Relaxed structures from a DFT study of CoAl (Pm-3m); in compression along [100]

They can include metastable forms, forms that only their symmetry keeps from distorting, and reference structures, such as a clean host or a free molecule. Many lattices were held, and may come from another functional.

The crystal (CoAl), relaxed in r2SCAN with its compressive strain held at 0.8% and its other strains free:
{"group": "P4/mmm", "cell": {"a": 2.826, "c": 2.797}, "sites": [["Al", "1d", 0.5, 0.5, 0.5], ["Co", "1a", 0, 0, 0]]}

The crystal (CoAl), relaxed in r2SCAN with its compressive strain held at 2% and its other strains free:
{"group": "P4/mmm", "cell": {"a": 2.834, "c": 2.763}, "sites": [["Al", "1d", 0.5, 0.5, 0.5], ["Co", "1a", 0, 0, 0]]}

The crystal (CoAl), relaxed in r2SCAN with its compressive strain held at 4% and its other strains free:
{"group": "P4/mmm", "cell": {"a": 2.85, "c": 2.707}, "sites": [["Al", "1d", 0.5, 0.5, 0.5], ["Co", "1a", 0, 0, 0]]}

The crystal (CoAl), relaxed in r2SCAN with its compressive strain held at 6% and its other strains free:
{"group": "P4/mmm", "cell": {"a": 2.865, "c": 2.651}, "sites": [["Al", "1d", 0.5, 0.5, 0.5], ["Co", "1a", 0, 0, 0]]}

The crystal (CoAl), relaxed in r2SCAN with its compressive strain held at 8% and its other strains free:
{"group": "P4/mmm", "cell": {"a": 2.882, "c": 2.594}, "sites": [["Al", "1d", 0.5, 0.5, 0.5], ["Co", "1a", 0, 0, 0]]}

The crystal (CoAl), relaxed in r2SCAN with its compressive strain held at 10% and its other strains free:
{"group": "P4/mmm", "cell": {"a": 2.9, "c": 2.538}, "sites": [["Al", "1d", 0.5, 0.5, 0.5], ["Co", "1a", 0, 0, 0]]}

The crystal (CoAl), relaxed in r2SCAN with its compressive strain held at 12% and its other strains free:
{"group": "P4/mmm", "cell": {"a": 2.918, "c": 2.481}, "sites": [["Al", "1d", 0.5, 0.5, 0.5], ["Co", "1a", 0, 0, 0]]}

The crystal (CoAl), relaxed in r2SCAN with its compressive strain held at 14% and its other strains free:
{"group": "P4/mmm", "cell": {"a": 2.938, "c": 2.425}, "sites": [["Al", "1d", 0.5, 0.5, 0.5], ["Co", "1a", 0, 0, 0]]}

The crystal (CoAl), relaxed in r2SCAN with its compressive strain held at 16% and its other strains free:
{"group": "P4/mmm", "cell": {"a": 2.96, "c": 2.369}, "sites": [["Al", "1d", 0.5, 0.5, 0.5], ["Co", "1a", 0, 0, 0]]}

The crystal (CoAl), relaxed in r2SCAN with its compressive strain held at 18% and its other strains free:
{"group": "P4/mmm", "cell": {"a": 2.984, "c": 2.312}, "sites": [["Al", "1d", 0.5, 0.5, 0.5], ["Co", "1a", 0, 0, 0]]}

The crystal (CoAl), relaxed in r2SCAN with its compressive strain held at 20% and its other strains free:
{"group": "P4/mmm", "cell": {"a": 3.021, "c": 2.256}, "sites": [["Al", "1d", 0.5, 0.5, 0.5], ["Co", "1a", 0, 0, 0]]}

The crystal (CoAl), relaxed in r2SCAN with its compressive strain held at 22% and its other strains free:
{"group": "P4/mmm", "cell": {"a": 3.08, "c": 2.199}, "sites": [["Al", "1d", 0.5, 0.5, 0.5], ["Co", "1a", 0, 0, 0]]}

The crystal (CoAl), relaxed in r2SCAN with its compressive strain held at 24% and its other strains free:
{"group": "P4/mmm", "cell": {"a": 3.129, "c": 2.143}, "sites": [["Al", "1d", 0.5, 0.5, 0.5], ["Co", "1a", 0, 0, 0]]}

The crystal (CoAl), relaxed in r2SCAN with its compressive strain held at 26% and its other strains free:
{"group": "P4/mmm", "cell": {"a": 3.175, "c": 2.087}, "sites": [["Al", "1d", 0.5, 0.5, 0.5], ["Co", "1a", 0, 0, 0]]}

The crystal (CoAl), relaxed in r2SCAN with its compressive strain held at 28% and its other strains free:
{"group": "P4/mmm", "cell": {"a": 3.236, "c": 2.03}, "sites": [["Al", "1d", 0.5, 0.5, 0.5], ["Co", "1a", 0, 0, 0]]}

The crystal (CoAl), relaxed in r2SCAN with its compressive strain held at 30% and its other strains free:
{"group": "P4/mmm", "cell": {"a": 3.278, "c": 1.974}, "sites": [["Al", "1d", 0.5, 0.5, 0.5], ["Co", "1a", 0, 0, 0]]}

The crystal (CoAl), relaxed in PBEsol with its compressive strain held at 0.8% and its other strains free:
{"group": "P4/mmm", "cell": {"a": 2.831, "c": 2.801}, "sites": [["Al", "1d", 0.5, 0.5, 0.5], ["Co", "1a", 0, 0, 0]]}

The crystal (CoAl), relaxed in PBEsol with its compressive strain held at 2% and its other strains free:
{"group": "P4/mmm", "cell": {"a": 2.841, "c": 2.768}, "sites": [["Al", "1d", 0.5, 0.5, 0.5], ["Co", "1a", 0, 0, 0]]}

The crystal (CoAl), relaxed in PBEsol with its compressive strain held at 4% and its other strains free:
{"group": "P4/mmm", "cell": {"a": 2.857, "c": 2.711}, "sites": [["Al", "1d", 0.5, 0.5, 0.5], ["Co", "1a", 0, 0, 0]]}

The crystal (CoAl), relaxed in PBEsol with its compressive strain held at 6% and its other strains free:
{"group": "P4/mmm", "cell": {"a": 2.874, "c": 2.655}, "sites": [["Al", "1d", 0.5, 0.5, 0.5], ["Co", "1a", 0, 0, 0]]}

The crystal (CoAl), relaxed in PBEsol with its compressive strain held at 8% and its other strains free:
{"group": "P4/mmm", "cell": {"a": 2.892, "c": 2.598}, "sites": [["Al", "1d", 0.5, 0.5, 0.5], ["Co", "1a", 0, 0, 0]]}

The crystal (CoAl), relaxed in PBEsol with its compressive strain held at 10% and its other strains free:
{"group": "P4/mmm", "cell": {"a": 2.91, "c": 2.542}, "sites": [["Al", "1d", 0.5, 0.5, 0.5], ["Co", "1a", 0, 0, 0]]}

The crystal (CoAl), relaxed in PBEsol with its compressive strain held at 12% and its other strains free:
{"group": "P4/mmm", "cell": {"a": 2.93, "c": 2.485}, "sites": [["Al", "1d", 0.5, 0.5, 0.5], ["Co", "1a", 0, 0, 0]]}

The crystal (CoAl), relaxed in PBEsol with its compressive strain held at 14% and its other strains free:
{"group": "P4/mmm", "cell": {"a": 2.951, "c": 2.429}, "sites": [["Al", "1d", 0.5, 0.5, 0.5], ["Co", "1a", 0, 0, 0]]}

The crystal (CoAl), relaxed in PBEsol with its compressive strain held at 16% and its other strains free:
{"group": "P4/mmm", "cell": {"a": 2.975, "c": 2.372}, "sites": [["Al", "1d", 0.5, 0.5, 0.5], ["Co", "1a", 0, 0, 0]]}

The crystal (CoAl), relaxed in PBEsol with its compressive strain held at 18% and its other strains free:
{"group": "P4/mmm", "cell": {"a": 3.008, "c": 2.316}, "sites": [["Al", "1d", 0.5, 0.5, 0.5], ["Co", "1a", 0, 0, 0]]}

The crystal (CoAl), relaxed in PBEsol with its compressive strain held at 20% and its other strains free:
{"group": "P4/mmm", "cell": {"a": 3.05, "c": 2.259}, "sites": [["Al", "1d", 0.5, 0.5, 0.5], ["Co", "1a", 0, 0, 0]]}

The crystal (CoAl), relaxed in PBEsol with its compressive strain held at 22% and its other strains free:
{"group": "P4/mmm", "cell": {"a": 3.096, "c": 2.203}, "sites": [["Al", "1d", 0.5, 0.5, 0.5], ["Co", "1a", 0, 0, 0]]}

The crystal (CoAl), relaxed in PBEsol with its compressive strain held at 24% and its other strains free:
{"group": "P4/mmm", "cell": {"a": 3.138, "c": 2.146}, "sites": [["Al", "1d", 0.5, 0.5, 0.5], ["Co", "1a", 0, 0, 0]]}

The crystal (CoAl), relaxed in PBEsol with its compressive strain held at 26% and its other strains free:
{"group": "P4/mmm", "cell": {"a": 3.177, "c": 2.09}, "sites": [["Al", "1d", 0.5, 0.5, 0.5], ["Co", "1a", 0, 0, 0]]}

The crystal (CoAl), relaxed in PBEsol with its compressive strain held at 28% and its other strains free:
{"group": "P4/mmm", "cell": {"a": 3.226, "c": 2.033}, "sites": [["Al", "1d", 0.5, 0.5, 0.5], ["Co", "1a", 0, 0, 0]]}

The crystal (CoAl), relaxed in PBEsol with its compressive strain held at 30% and its other strains free:
{"group": "P4/mmm", "cell": {"a": 3.279, "c": 1.977}, "sites": [["Al", "1d", 0.5, 0.5, 0.5], ["Co", "1a", 0, 0, 0]]}

The crystal (CoAl), relaxed in RPBE with its compressive strain held at 0.8% and its other strains free:
{"group": "P4/mmm", "cell": {"a": 2.88, "c": 2.85}, "sites": [["Al", "1d", 0.5, 0.5, 0.5], ["Co", "1a", 0, 0, 0]]}

The crystal (CoAl), relaxed in RPBE with its compressive strain held at 2% and its other strains free:
{"group": "P4/mmm", "cell": {"a": 2.89, "c": 2.816}, "sites": [["Al", "1d", 0.5, 0.5, 0.5], ["Co", "1a", 0, 0, 0]]}

The crystal (CoAl), relaxed in RPBE with its compressive strain held at 4% and its other strains free:
{"group": "P4/mmm", "cell": {"a": 2.906, "c": 2.758}, "sites": [["Al", "1d", 0.5, 0.5, 0.5], ["Co", "1a", 0, 0, 0]]}

The crystal (CoAl), relaxed in RPBE with its compressive strain held at 6% and its other strains free:
{"group": "P4/mmm", "cell": {"a": 2.923, "c": 2.701}, "sites": [["Al", "1d", 0.5, 0.5, 0.5], ["Co", "1a", 0, 0, 0]]}

The crystal (CoAl), relaxed in RPBE with its compressive strain held at 8% and its other strains free:
{"group": "P4/mmm", "cell": {"a": 2.942, "c": 2.643}, "sites": [["Al", "1d", 0.5, 0.5, 0.5], ["Co", "1a", 0, 0, 0]]}

The crystal (CoAl), relaxed in RPBE with its compressive strain held at 10% and its other strains free:
{"group": "P4/mmm", "cell": {"a": 2.961, "c": 2.586}, "sites": [["Al", "1d", 0.5, 0.5, 0.5], ["Co", "1a", 0, 0, 0]]}

The crystal (CoAl), relaxed in RPBE with its compressive strain held at 12% and its other strains free:
{"group": "P4/mmm", "cell": {"a": 2.98, "c": 2.528}, "sites": [["Al", "1d", 0.5, 0.5, 0.5], ["Co", "1a", 0, 0, 0]]}

The crystal (CoAl), relaxed in RPBE with its compressive strain held at 14% and its other strains free:
{"group": "P4/mmm", "cell": {"a": 3.002, "c": 2.471}, "sites": [["Al", "1d", 0.5, 0.5, 0.5], ["Co", "1a", 0, 0, 0]]}

The crystal (CoAl), relaxed in RPBE with its compressive strain held at 16% and its other strains free:
{"group": "P4/mmm", "cell": {"a": 3.026, "c": 2.413}, "sites": [["Al", "1d", 0.5, 0.5, 0.5], ["Co", "1a", 0, 0, 0]]}

The crystal (CoAl), relaxed in RPBE with its compressive strain held at 18% and its other strains free:
{"group": "P4/mmm", "cell": {"a": 3.057, "c": 2.356}, "sites": [["Al", "1d", 0.5, 0.5, 0.5], ["Co", "1a", 0, 0, 0]]}

The crystal (CoAl), relaxed in RPBE with its compressive strain held at 20% and its other strains free:
{"group": "P4/mmm", "cell": {"a": 3.101, "c": 2.299}, "sites": [["Al", "1d", 0.5, 0.5, 0.5], ["Co", "1a", 0, 0, 0]]}

The crystal (CoAl), relaxed in RPBE with its compressive strain held at 22% and its other strains free:
{"group": "P4/mmm", "cell": {"a": 3.152, "c": 2.241}, "sites": [["Al", "1d", 0.5, 0.5, 0.5], ["Co", "1a", 0, 0, 0]]}

The crystal (CoAl), relaxed in RPBE with its compressive strain held at 24% and its other strains free:
{"group": "P4/mmm", "cell": {"a": 3.197, "c": 2.184}, "sites": [["Al", "1d", 0.5, 0.5, 0.5], ["Co", "1a", 0, 0, 0]]}

The crystal (CoAl), relaxed in RPBE with its compressive strain held at 26% and its other strains free:
{"group": "P4/mmm", "cell": {"a": 3.237, "c": 2.126}, "sites": [["Al", "1d", 0.5, 0.5, 0.5], ["Co", "1a", 0, 0, 0]]}

The crystal (CoAl), relaxed in RPBE with its compressive strain held at 28% and its other strains free:
{"group": "P4/mmm", "cell": {"a": 3.285, "c": 2.069}, "sites": [["Al", "1d", 0.5, 0.5, 0.5], ["Co", "1a", 0, 0, 0]]}

The crystal (CoAl), relaxed in RPBE with its compressive strain held at 30% and its other strains free:
{"group": "P4/mmm", "cell": {"a": 3.34, "c": 2.011}, "sites": [["Al", "1d", 0.5, 0.5, 0.5], ["Co", "1a", 0, 0, 0]]}
